orthorhombic RhPdSn (Pnma) by DFT (r2SCAN) → ε′(633 nm) -3.0, imaginary dielectric function ε$_{2}$(633 nm) 17
orthorhombic NiSnGe (Pnma) by DFT (r2SCAN) → calculated band gap 0.00 eV
triclinic NbS$_{2}$ICl (P$\bar{1}$) by r2SCAN+rVV10 → formation energy from the elements -1.02 eV atom⁻¹
orthorhombic Hf$_{6}$FePt$_{2}$ (Amm2) by DFT (r2SCAN) → optical absorption per unit volume of a small spherical particle in water between 400 and 700 nm 15 μm²/μm³, optical absorption per unit volume of a small spherical particle in water between 700 and 1350 nm 4.9 μm²/μm³
hexagonal CaVGe$_{3}$ (P6$_{3}$/mmc) by DFT (r2SCAN) → average QTAIM atomic volume of Ca 13.3 Å^3, average QTAIM atomic volume of V 11.4 Å^3, average QTAIM atomic volume of Ge 22.8 Å^3
monoclinic Ag$_{2}$CuF$_{4}$ (C2/m) by hybrid DFT (HSE06) → calculated min. direct gap 2.58 eV
orthorhombic Sc$_{4}$TeS$_{2}$ (Cmcm) by DFT (r2SCAN) → elastic modulus c$_{11}$ 150 GPa, elastic modulus c$_{12}$ 63.3 GPa, elastic modulus c$_{13}$ 60.8 GPa, elastic modulus c$_{22}$ 118 GPa, elastic modulus c$_{23}$ 76.3 GPa, elastic modulus c$_{33}$ 129 GPa
Pd4CuAu3 (I4/mmm) by DFT (r2SCAN) → cell volume per atom 15.5 Å³ per atom
monoclinic CaPd$_{2}$In$_{2}$ (P2$_{1}$/m) by DFT (r2SCAN) → imaginary part of the interband dielectric function at 3 eV 9.4, imaginary part of the interband dielectric function at 5 eV 4.8
Sc4MgZr (C2/m) by DFT (r2SCAN) → formation energy from the elements 0.06 eV atom⁻¹
cubic Mg$_{3}$Pt$_{2}$Al (Fd$\bar{3}$m) by DFT (r2SCAN) → first-neighbor distance r(Pt–Al) 2.61 Å, first-neighbor distance r(Mg–Pt) 2.70 Å
triclinic Cs$_{2}$As$_{2}$O$_{5}$ (P1) by DFT (r2SCAN) → electron effective mass along a direction 20° from [100] 0.85 m_e, effective electron mass at 16° to the [1$\bar{1}$0] direction 1.2 m_e, effective electron mass at 15° to the [01$\bar{1}$] direction 1.4 m_e
NaTaTeO6 (P-31c) by DFT (r2SCAN) → occupation n_5d per Ta atom 2.3, Ta 5d-band center vs. VBM (occupied states) -3.21 eV, occupation n_5s per Te atom 0.7, Te 5s-band center vs. VBM (occupied states) -8.71 eV, occupation n_5p per Te atom 1.2, Te 5p-band center vs. VBM (occupied states) -4.95 eV
tetragonal K$_{2}$(N$_{3}$)Br (P4/mbm) by DFT (r2SCAN) → formation energy from the elements -0.78 eV atom⁻¹
rhombohedral Na$_{2}$MgMnCl$_{6}$ (R3) by r2SCAN+U → magnitude of C$_{Q}$(Mn) 0.828 MHz, maximum manganese nuclear quadrupole resonance (NQR) frequency 0.248 MHz
K2U3N6 (C2/m) by DFT (r2SCAN) → electron effective mass m$_{n}$* (density of states) 23 m_e, conduction band effective density of states N$_{c}$ at 300 K 2.7e+21 cm⁻³, energy offset of the next same-spin conduction band 0.07 eV, hole effective mass m$_{p}$* 32 m_e, m*$_{DOS}$,h 28 m_e, effective density of states for holes at T = 300 K 3.6e+21 cm⁻³
tetragonal CrPt$_{9}$Zn$_{2}$ (P4/mmm) by DFT (r2SCAN) → largest spin magnetic moment in an atom-centered sphere 2.96 μ_B
C9H19O4PSi (P21) by r2SCAN+rVV10 shifted to the HSE06 gap → RI (long-wavelength limit) 1.59, high-frequency dielectric constant 2.54, optical constant n at 589 nm 1.61, long-wavelength refractive-index anisotropy 0.119, optical anisotropy Δn (589 nm) 0.132, constringence 48
orthorhombic NaEu$_{2}$O$_{3}$ (Immm) by hybrid DFT (HSE06) → calculated band gap 0.00 eV
triclinic K$_{3}$AlP$_{2}$ (P$\bar{1}$) by hybrid DFT (HSE06) → calculated band gap 1.41 eV
MgFe4(PO4)4 (P-1) by r2SCAN+U → ratio of bulk to shear moduli (K/G) 2.13, speed of sound (longitudinal) 4.89 km/s, transverse wave speed c$_{T}$ 2.63 km/s, v$_{m}$ 2.94 km/s, Θ$_{D}$ 367 K, minimum lattice thermal conductivity 0.99 W/mK
rhombohedral CaCuZn$_{2}$ (R3m) by DFT (r2SCAN) → density of states at the Fermi energy 0.43 per eV per atom
orthorhombic Tl$_{2}$SnI$_{4}$ (Cmmm) by r2SCAN shifted to the HSE06 gap + SOC → refractive index for 589 nm light polarised parallel to the a-axis 2.69, refractive index for 589 nm light polarised parallel to the b-axis 2.66, c-axis refractive index at 589 nm 2.71
monoclinic Sr$_{3}$Co$_{2}$O$_{6}$ (C2/m) by r2SCAN+U → occupation n_3d per Co atom 6.9, Co 3d-band center vs. VBM (occupied states) -4.72 eV, occupation n_2p per O atom 5.2, O 2p-band center vs. VBM (occupied states) -2.39 eV
monoclinic PdRhTe$_{4}$ (P2/m) by r2SCAN+rVV10 → average QTAIM atomic volume of Pd 18.3 Å^3, average QTAIM atomic volume of Rh 17.8 Å^3, average QTAIM atomic volume of Te 27.5 Å^3
monoclinic Na$_{4}$CoTeO$_{6}$ (P2/c) by hybrid DFT (HSE06) → calculated band gap 3.37 eV
triclinic C$_{24}$H$_{46}$Cl$_{2}$P$_{2}$Pd (P$\bar{1}$) by r2SCAN+rVV10 shifted to the HSE06 gap → RI (long-wavelength limit) 1.71, high-frequency dielectric constant 2.93, optical constant n at 589 nm 1.74, long-wavelength refractive-index anisotropy 0.083, optical anisotropy Δn (589 nm) 0.105, constringence 36
NaSrPuCl6 (P-31c) by r2SCAN+rVV10 → energy above the convex hull 56 meV atom⁻¹, atomization energy per atom 4.14 eV atom⁻¹, calculated density 3.59 g/cc, formation energy with SOC -2.504 eV atom⁻¹
Bi2FeO6 (P42/mnm) by r2SCAN+U → average Bader charge of Bi 2.45 e, average Bader charge of Fe 1.95 e, average Bader charge of O -1.14 e
tetragonal CsKAu$_{4}$P$_{2}$ (I$\bar{4}$m2) by r2SCAN+rVV10 → average electron effective mass 0.22 m_e
monoclinic K$_{3}$NaSn$_{2}$O$_{6}$ (C2/m) by r2SCAN + SOC → valence-band spin splitting 0.00 meV, spin-splitting parameter α of the valence band 0.00 eV Å, CB spin splitting 0.00 meV, linear spin-splitting coefficient of the conduction band 0.00 eV Å
monoclinic Y$_{8}$IrGa$_{2}$ (C2/m) by DFT (r2SCAN) → formation energy from the elements -0.44 eV atom⁻¹